Computed values

[harmonic transition-state theory on r2SCAN+rVV10//rev-vdW-DF2] surface reaction BBB_ads → B2_ads + B_ads on single-crystal Mo(110) (remark: the same calculation in rev-vdW-DF2 missed its lab check on barriers; a much lower path may exist): log10 of the forward rate constant in s⁻¹ (200 °C) = 0.1, log10 of the forward rate constant in s⁻¹ (300 °C) = 2.4, log10 of the forward rate constant in s⁻¹ (400 °C) = 4.0, log10 of the backward rate constant in s⁻¹ (300 °C, per site at unit coverages) = 8.1
[harmonic transition-state theory on optB88-vdW//rev-vdW-DF2] SiClI(ads) → SiCl(ads) + I(ads) on Si-terminated tetragonal WSi₂(112) (remark: the same calculation in rev-vdW-DF2 missed its lab check on barriers; the saddle is mainly another motion than the bond's breaking): log10 of the forward rate constant in s⁻¹ (200 °C) = 11.4, log10 of the forward rate constant in s⁻¹ (300 °C) = 11.6, log10 of the forward rate constant in s⁻¹ (400 °C) = 11.7, log10 of the backward rate constant in s⁻¹ (300 °C, per site at unit coverages) = 9.2
[harmonic transition-state theory on RPBE//rev-vdW-DF2] Ti(NH₃)Cl₂(ads) → TiCl₂(ads) + NH₃(ads) on mixed-terminated (N/Ti) TiN(100): log10 of the forward rate constant in s⁻¹ (200 °C) = 8.2, log10 of the forward rate constant in s⁻¹ (300 °C) = 8.9, log10 of the forward rate constant in s⁻¹ (400 °C) = 9.5, log10 of the backward rate constant in s⁻¹ (300 °C, per site at unit coverages) = 10.1
[harmonic transition-state theory on optB88-vdW//rev-vdW-DF2] reaction Co(EtCp)* → Co(cyclo[C(CHCH3)CHCHCHCH])* + H* on Co(0001) (remark: the same calculation in rev-vdW-DF2 missed its lab check on barriers; the barrier may be too low, as DFT didn't follow the whole path): log10 of the forward rate constant in s⁻¹ (200 °C) = 2.7, log10 of the forward rate constant in s⁻¹ (300 °C) = 4.4, log10 of the forward rate constant in s⁻¹ (400 °C) = 5.6, log10 of the backward rate constant in s⁻¹ (300 °C, per site at unit coverages) = 6.3